{"compound": "tetragonal Cu2CdGeTe4", "space_group": "I-42m, tetragonal", "system": "platinum substitutional on cadmium, substituted fraction x = 1/4", "method": "DFT-PBEsol", "substitution energy [eV]": 0.79}
{"compound": "Nb4V2C3", "system": "(10-10)-oriented film, thickness ≈ 9 Å, indexed as {11-20} in the underlying hexagonal cell", "method": "DFT-PBEsol", "work function [eV]": 3.47}
{"compound": "cubic RhIn2(311) surface", "space_group": "Fm-3m, cubic", "system": "film thickness 11.4 Å", "method": "mBEEF", "computed band gap [eV]": 0.00}
{"compound": "CaGe2O5", "space_group": "Pbam", "method": "GW (G0W0@r2SCAN)", "computed widest gap near the Fermi level [eV]": 5.491, "computed gap between filled and empty levels [eV]": 5.491}
{"compound": "Cd2Si2SbPAs2", "space_group": "C2", "method": "PET-OMat-S+D3(BJ) (machine-learned potential)", "transverse speed of sound in a polycrystal [km/s]": 2.509, "elastic Debye temperature [K]": 287.3}
{"compound": "triclinic Pd8GaTe2(100) surface", "space_group": "P-1, triclinic", "system": "film thickness 8.1 Å", "method": "rev-vdW-DF2", "density of states within about 0.2 eV of the Fermi level [states/eV per atom]": 0.582}
{"compound": "tetragonal AgCu3(110) surface", "space_group": "P4/mmm, tetragonal", "system": "film thickness 9.5 Å", "method": "DFT-HSE06", "remark": "doubtful: it includes the strain energy of another functional's geometry", "surface energy [J/m²]": 1.11}
{"compound": "La4LuScO9", "space_group": "Cm", "system": "Se substituting for O (site 7 of 9), 1 in 18", "method": "DFT-PBEsol", "mean distance from the doped site to its 3 nearest neighbours [Å]": 2.660, "change in volume per atom [%]": 8.835}
{"compound": "Sc2InS", "space_group": "R3m", "system": "(11-20) surface, 3.5 Å film", "method": "DFT-PBEsol", "density of states within about 0.2 eV of the Fermi level [states/eV per atom]": 1.081}
{"compound": "rhombohedral Nb2CSb", "space_group": "R-3m, rhombohedral", "system": "germanium substitutional on antimony, substituted fraction x = 1/13", "method": "DFT-PBEsol", "remark": "doubtful", "substitution energy [eV]": -0.01}
{"compound": "tetragonal Cu2MoTe4", "space_group": "I-4, tetragonal", "system": "neutral tellurium vacancy, supercell of 35 atoms", "method": "DD-RSH-CAM", "computed widest gap near the Fermi level [eV]": 0.908, "computed gap between filled and empty levels [eV]": 0.908}
{"compound": "tetragonal MnGa3(100) surface", "space_group": "P42/mnm, tetragonal", "system": "film thickness 6.2 Å", "method": "DFT-r2SCAN", "net moment [μB per atom]": 0.81}
{"compound": "tetragonal TiRh2Al3(110) surface", "space_group": "P4/mmm, tetragonal", "system": "film thickness 6.2 Å", "method": "SOGGA", "remark": "doubtful: it includes the strain energy of another functional's geometry", "surface energy [J/m²]": 2.18}
{"compound": "tetragonal Ba2AuTe2F2", "space_group": "P-4m2, tetragonal", "method": "mBEEF", "density of states within about 0.4 eV of the Fermi level [states/eV per atom]": 0.420}
{"compound": "orthorhombic TaV4Ga3(010) surface", "space_group": "Immm, orthorhombic", "system": "film thickness 10.3 Å", "method": "DFT-r2SCAN", "surface energy [J/m²]": 2.57}
{"compound": "monoclinic Ba2Sc2O2Te3", "space_group": "C2/m, monoclinic", "method": "DFT-r2SCAN", "density [g/cm³]": 5.324, "mean distance to the nearest neighbour [Å]": 2.418, "lattice constant a [Å]": 14.07, "lattice constant b [Å]": 4.241, "lattice constant c [Å]": 9.553, "β of the conventional cell [°]": 121.5}
{"compound": "monoclinic In2BiO5(110) surface", "space_group": "C2/c, monoclinic", "system": "film thickness 10.0 Å", "method": "BEEF-vdW", "remark": "doubtful: the cells may differ in a second way, such as a distortion that only some of them made, so their differences needn't come from the stated change", "ionization potential [eV]": 6.94}
{"compound": "monoclinic MoWVReTe8", "space_group": "Cm, monoclinic", "method": "r2SCAN+rVV10", "computed band gap [eV]": 0.53}
{"compound": "orthorhombic CsHO", "space_group": "Pnma, orthorhombic", "system": "potassium substitutional on cesium, substituted fraction x = 1/16", "method": "DFT-HSE06", "lattice constant a [Å]": 4.492, "lattice constant b [Å]": 4.380, "lattice constant c [Å]": 11.67, "mean distance from the doped site to its 11 nearest neighbours [Å]": 3.089, "change in volume per atom [%]": -1.229}
{"compound": "orthorhombic MoSi2(001) surface", "space_group": "Pnma, orthorhombic", "system": "film thickness 16.7 Å", "method": "DFT-HSE06", "density of states within about 0.2 eV of the Fermi level [states/eV per atom]": 0.115}
{"compound": "monoclinic HfTaSe2Te2", "space_group": "C2/m, monoclinic", "system": "two-dimensional crystal, 1L", "method": "HSE06+D3(BJ)", "computed band gap [eV]": 0.00}
{"compound": "trigonal HfNi2As2", "space_group": "P-3m1, trigonal", "system": "neutral hafnium vacancy, supercell of 30 atoms", "method": "DFT-r2SCAN", "mean outward shift of the defect site's first shell of neighbours [Å]": 0.008, "largest shift of a host atom [Å]": 0.104}
{"compound": "tetragonal Ba4BiSe2", "space_group": "I41/amd, tetragonal", "system": "neutral bismuth self-interstitial, supercell of 28 atoms", "method": "DFT-PBEsol", "density of states within about 0.4 eV of the Fermi level [states/eV per atom]": 0.436}
{"compound": "monoclinic La3Pt4Ge2", "space_group": "C2/m, monoclinic", "method": "r2SCAN+SOC", "remark": "doubtful: it includes the strain energy of another functional's geometry", "energy of formation [eV per atom]": -1.14}